DFT results

With r2SCANh, we obtain for Al2 As1 P1 [P3m1] ((0001) in-plane biaxial strain of -2.4%) a computed bandgap of 2.39 eV.
Calculations on calcium titanate [R3̄] with HSE yield a computed bandgap of 5.48 eV. Experimentally, CaTiO3 (perovskite, Pnma) has a band gap of 3.49 eV (commercial sample).